Fe<sub>2</sub>TeS<sub>6</sub> [P4<sub>2</sub>/mnm], at 15 GPa | LDA | D(E) averaged from about 0.4 eV below to about 0.4 eV above E<sub>F</sub>: 0.707 states/eV per atom | spin polarization ratio near the Fermi energy: -7.06 % | highest spin magnetic moment among all atomic sites: 0.863 μ_B